Simulation summary

## CmS in Fm-3m
DFT (r2SCAN) results
cell volume per atom: 22.3 Å^3/atom

## InP with 9×10¹⁴ cm⁻³ Zn at +0.53% strain
effective-mass theory with HSE06 parameters and dopant level results
remark: the next with an even envelope
energy separation to the next level: 25.4 meV